Simulation summary

[DFT (r2SCAN)] tetragonal Ba-Au-Zn-Al compound Ba2Au4Zn3Al in P-4m2: calculated bandgap energy = 0.00 eV
[hybrid DFT (HSE06)] RbNaPtCl6 in P312: calculated bandgap energy = 3.61 eV
[hybrid DFT (HSE06)] orthorhombic ordered HgI0.5Br1.5 in Pmm2: calculated bandgap energy = 1.96 eV
[DFT (r2SCAN)] hexagonal Ba-Mg-Zn compound BaMg3Zn2 in P6/mmm: calculated bandgap energy = 0.00 eV
[r2SCAN+rVV10] KCa2AcTe4 in P2/m: calculated bandgap energy = 1.33 eV
[r2SCAN+rVV10] triclinic C39H31NO4S in P1: calculated bandgap energy = 2.60 eV
[hybrid DFT (HSE06)] orthorhombic copper platinum oxide (CuPt3O6) in Cmmm: calculated bandgap energy = 0.15 eV
[r2SCAN+U] monoclinic magnesium molybdenum fluoride (MgMoF5) in C2/c: calculated bandgap energy = 4.27 eV
[hybrid DFT (HSE06)] tetragonal calcium cobalt platinum nitride (Ca2CoPtN) in P4/mmm: calculated bandgap energy = 0.00 eV
[hybrid DFT (HSE06)] AgCuScF6 in C2/c: calculated bandgap energy = 3.48 eV
[hybrid DFT (HSE06)] monoclinic RbGeH3 in P2_1/m: calculated bandgap energy = 3.17 eV
[hybrid DFT (HSE06)] triclinic NpH3CPO5 in P-1: calculated bandgap energy = 3.68 eV
[DFT (r2SCAN)] orthorhombic Ca-Ag-Zn-Ga compound CaAg2ZnGa in Imm2: calculated bandgap energy = 0.00 eV
[hybrid DFT (HSE06)] monoclinic calcium europium iodide (CaEuI4) in P2/m: calculated bandgap energy = 3.07 eV
[r2SCAN+rVV10] CsPbNpTe3 in P21/m: calculated bandgap energy = 0.33 eV
[hybrid DFT (HSE06)] monoclinic Sr-Au-Sn compound SrAu4Sn in C2/m: calculated bandgap energy = 0.00 eV
[hybrid DFT (HSE06)] KAgPuCl6 in P-31c: calculated bandgap energy = 1.90 eV
[hybrid DFT (HSE06)] tetragonal francium rubidium palladium fluoride (FrRb2PdF5) in P4/mbm: calculated bandgap energy = 4.67 eV
[r2SCAN+rVV10] tetragonal SnCs2Br5F in I4mm: calculated bandgap energy = 2.11 eV
[r2SCAN+U] monoclinic rubidium chromium tin oxide (RbCr2SnO8) in C2/m: calculated bandgap energy = 0.00 eV
[hybrid DFT (HSE06)] trigonal U2AsON in P3m1: calculated bandgap energy = 0.59 eV
[hybrid DFT (HSE06)] triclinic gadolinium tungsten oxide (Gd2W2O9) in P-1: calculated bandgap energy = 4.48 eV
[r2SCAN+rVV10] RbK5Te3 in C2/c: calculated bandgap energy = 2.43 eV
[hybrid DFT (HSE06)] monoclinic cesium protactinium fluoride (Cs2PaF7) in C2/c: calculated bandgap energy = 6.28 eV